hexagonal YPdP in P6_3/mmc; GGA-PBEsol; mean atomic volume 18.3 A^3/atom
orthorhombic MgHgBeS3 in Imm2; r²SCAN; computed minimum direct band gap 1.983 eV
cubic Mo3Co in Pm-3n, on the lattice of Mo3Al; r²SCAN (remark: doubtful; without LO-TO splitting); highest Γ-point phonon frequency 250 cm^-1
tetragonal ScPtAg2 in P4/mmm, at 10 GPa; AM05; computed E_g 0.00 eV
InAlS2 in Cc; GGA-PBEsol; mass per unit volume 3.713 g/cm³; average nearest-neighbor distance ⟨d_NN⟩ 2.389 angstrom; a-axis length 9.081 angstrom; lattice constant b 8.976 angstrom; c lattice constant 6.047 angstrom; β (conventional cell) 131.7 °
orthorhombic MgSe2 in Pnnm; HSE; mean atomic volume 23.1 A^3/atom
Cs2CaCd2Te4 in C2/m; r2SCAN+SOC (remark: doubtful: it includes the strain energy of another functional's geometry); heat of formation -1.17 eV/atom
bcc selenium hexafluoride in Im-3m; HSE06+BSE; binding energy of the first direct exciton 4.595 eV; first bright exciton energy E_X 3.880 eV
BaGa5 in P6/mmm; OFR2; near-Fermi-level density of states (DOS, window half-width ≈ 0.2 eV) 0.461 states/eV per atom
orthorhombic ZrV2C in Cmcm; PET-OMat-S (machine-learned potential); lowest q = 0 optical phonon frequency ν_opt (minus sign if imaginary) 149.1 cm^-1
tetragonal AgBiF4 in P4/mmm; SevenNet-l3i5 (machine-learned potential); bulk modulus B 67 GPa
rutile molybdenum dioxide; LDA+U; net spin moment 0.47 μB/atom
tetragonal Cu4AgAl5 in P4/mmm; PET-OMat-S (machine-learned potential); lowest q = 0 optical phonon frequency ν_opt (minus sign if imaginary) 35.35 cm^-1
rhombohedral MoRu4Co in R3, +0.8% biaxial strain in the (0001) plane; PET-OMat-S (machine-learned potential); lowest q = 0 optical phonon frequency ν_opt (minus sign if imaginary) 145.6 cm^-1
cubic MgTiCuZn in F-43m, at 15 GPa; PET-OMat-S (machine-learned potential); lowest q = 0 optical phonon frequency ν_opt (minus sign if imaginary) 158.6 cm^-1
SrHg2Mg2 in I4/mmm; MACE-MPA-0 (machine-learned potential); polycrystalline shear modulus in the Voigt-Reuss-Hill approximation 8.10 GPa; Young's modulus E in the Hill approximation 22.40 GPa; C11 33.89 GPa; C12 32.87 GPa; C13 26.37 GPa; C33 49.38 GPa
LaScIn2O6 in R-3, -1.6% uniaxial strain along [11-20]; SevenNet-l3i5+D3(BJ) (machine-learned potential); mean atomic volume 15.1 A^3/atom
tetragonal RuRh2Pt in I-4m2; GGA-PBEsol; C13 221.1 GPa; C33 481.1 GPa; C44 219.6 GPa; isotropically averaged Drude plasma energy 7.657 eV; basal-plane Drude plasma energy ħω_p 7.985 eV; ħω_p,c 6.954 eV
tetragonal lithium oxide in P4_2/mnm; HSE; computed E_g 5.19 eV; vs observed: Li2O (Fm-3m): band gap 8.0 eV (single crystal)
monoclinic Sb3AlNAs3 in Cm, +1.5% biaxial strain in the (001) plane; GGA-PBEsol; a-axis length 15.52 angstrom; lattice constant b 3.925 angstrom; c lattice constant 6.403 angstrom; mass per unit volume 5.375 g/cm³; average nearest-neighbor distance ⟨d_NN⟩ 2.357 angstrom; d_min(Al–first shell) 1.856 angstrom
TaTiSi4 in C2/m; r2SCAN+SOC; near-Fermi-level density of states (DOS, window half-width ≈ 0.2 eV) 0.454 states/eV per atom
monoclinic Y2CrN in C2/m; PET-OMat-S (machine-learned potential); mean atomic volume 20.1 A^3/atom
rhombohedral In3Al2P4Bi in R3m; r²SCAN; heat of formation -0.32 eV/atom
orthorhombic In4S4TeSe in Imm2, +4.5% shear strain between [010] and [001]; r2SCAN+D3(BJ); ε_∞ (isotropic average) 4.978; zero-frequency electronic refractive index (directional average) 2.231
tetragonal Tl2MnSnSe4 in I-42m, on the lattice of Tl2MnSnTe4; GGA-PBEsol (remark: doubtful: the result may have an error that comes from the set-up or the analysis); maximum local spin moment 4.281 μB
rhombohedral Zn2SnGeO6 in R3; GGA-PBEsol; bulk modulus B 166 GPa
hexagonal BaSr3Ga4Si4 in P-6m2; PET-OMAD-S (machine-learned potential); heat of formation -0.49 eV/atom
rhombohedral barium hafnium sulfide in R-3c; HSE; computed E_g 1.99 eV
tetragonal CaTiNi2 in P4/mmm; MACE-MPA-0 (machine-learned potential); lowest q = 0 optical phonon frequency ν_opt (minus sign if imaginary) 99.27 cm^-1
rhombohedral CdAt2 in R-3m, at 1.5 GPa; optB88-vdW; mean atomic volume 38.1 A^3/atom
orthorhombic HfTi2C in Cmmm; MACE-MPA-0 (machine-learned potential); bulk modulus B 123 GPa
TiMnRu2 in P4/mmm; GGA-PBEsol (remark: without LO-TO splitting); highest Γ-point phonon frequency 280 cm^-1